reconstructed clean monoclinic HfO2(001) in which each replaced O then gave way to 2 Cl, at 5.7 per nm², recoil ejection of HfCl4 from the surface, kick along the outward normal to the entire HfCl4 group with the ligands it shares with neighbours, 2 Hf–O and 3 Cl–Hf surface bonds, Hf 2.26 Å beneath the top atom, cell area 1.06 nm², 0 K; r²SCAN molecular dynamics (remark: not checked against measurements); estimated asymptotic outward kinetic energy of HfCl4 for an initial recoil energy of 7.082 eV: 0.19 eV; estimated asymptotic outward kinetic energy of HfCl4 for an initial recoil energy of 7.471 eV: 0.64 eV; estimated asymptotic outward kinetic energy of HfCl4 for an initial recoil energy of 12.34 eV: 5.12 eV